Calculated properties

Al3VO6 in P-1, #2 was studied in HSE06, where its HSE06 bulk modulus equals 250 GPa, its shear modulus (HSE06) equals 137 GPa and its Young's modulus E from the HSE06 hybrid functional equals 347 GPa.

Within r²SCAN+U, Ni9O10 in C2/m, #12 is found to have a max. atomic moment of 1.67 Bohr magnetons, a saturation magnetisation μ_0M_s of 0.00 T, an absolute DOS spin polarization at EF of 100 % and an energy change from FM to the most stable non-FM ordering of -61 meV per magnetic atom.

Within r2SCAN, La2Y68Th3Mo11O144 in P1, #1 is found to have a cell volume per atom of 14 Å³ per atom.

Within r²SCAN+U, Ni7O8 in Fm-3m (element: O) is found to have a formation energy of a surface O vacancy of 2.14 eV.

Ni2SnTe2Se in P2_1, #4 was studied in r2SCAN, where its D_calc equals 7.80 g/cm3, its signed distance to the hull of all other phases (positive above) equals 65 meV atom⁻¹, its cohesion energy equals 3.51 eV atom⁻¹ and its Fermi-level density of states equals 0.52 per eV per atom.

YSc3Hf5Ge8Se24 in Cm, #8 was studied in r²SCAN+D4, where its cell volume per atom equals 25 Å³ per atom.

Within r2SCAN, Ni4GeSi7 in P-43m is found to have a cell volume per atom of 13 Å³ per atom.

Within r²SCAN+rVV10, the (110) surface of RbInTe2 in C2/c is found to have an E_surf of 0.3 J m-2.

Within r²SCAN+rVV10, LiGdHg7Zn7Se8S8 in Cm, #8 is found to have a G-modulus of 16 GPa and a tensile modulus of 45 GPa.

Ba7I2F12 in I4/mmm was studied in r²SCAN+rVV10, where its ε_STH − ε_VBM equals 1.53 eV, its self-trapped hole (STH) binding energy equals 0.50 eV and its hole hopping activation energy Ea equals 0.08 eV.

Within r2SCAN, NiPSe in P213 is found to have a formation energy of -0.3 eV atom⁻¹.

BaCaH4 in P4/nmm was studied in r2SCAN, where its high-frequency relative permittivity equals 3.87, its lowest optical phonon frequency ω_opt(Γ) equals 53 cm-1 and its top of the phonon spectrum at Γ with the LO–TO correction applied equals 1097 cm-1.